* FePd5, (010) thin film, approximately 11 Å thick, with Ni on the outermost Pd sites: r²SCAN magnetic moment 1.0 μB per atom
* BaAg2GaGe (P4/nmm), (100) surface, 4.5 Å film: DFT-LDA workfunction 2.9 eV
* CaLaInGa (F-43m, no. 216): MVS calculated E_gap 0.0 eV
* PdAu2Sn3 (R-3c, no. 167): GGA-PBEsol ΔH_f -0.3 eV atom⁻¹